r2SCAN predicts that Rb₄PmAc₃O₈ (space group R3̄m) has a hole mass (in the ab plane) of 1.2 m_e and a hole mass (along c) of 2.9 m_e.
r2SCAN+rVV10 gives NaCmSe₂ (space group R3̄m) an electron mass (in the ab plane) of 0.56 m_e and an electron mass (along c) of 0.82 m_e.